{"compound": "free-standing (010) slab of polar orthorhombic (Pca21) ZrO2 with 3 cation layers", "system": "c as the polar axis, unpassivated", "method": "one-shot HSE06 on r2SCAN+rVV10 orbitals and geometries", "remark": "not checked against measurements; it may have no barrier to the lower form; only metastable; the k-mesh can miss a band edge", "ionization potential (IP) at the face with the higher vacuum level [eV]": 8.10, "E_vac − E_VBM at the surface with the lower E_vac [eV]": 7.78, "χ (face with higher E_vac) [eV]": 3.19, "electron affinity (EA) on the lower-vacuum-level side [eV]": 2.86, "theoretical electronic band gap (counting any surface states) [eV]": 4.92}
{"compound": "unsupported 5-cation-layer HfO2 (100) slab cleaved from the antipolar Pbca phase", "system": "indices in the a, b, c = 10.0, 5.2, 5.0 Å setting, adsorbate-free", "method": "HSE06 on r2SCAN+rVV10 geometries", "remark": "not checked against measurements; the k-mesh can miss a band edge", "ionization potential (IP) at the face with the higher vacuum level [eV]": 8.17, "E_vac − E_VBM at the surface with the lower E_vac [eV]": 7.90, "χ (face with higher E_vac) [eV]": 2.77, "electron affinity (EA) on the lower-vacuum-level side [eV]": 2.51, "theoretical electronic band gap (counting any surface states) [eV]": 5.39}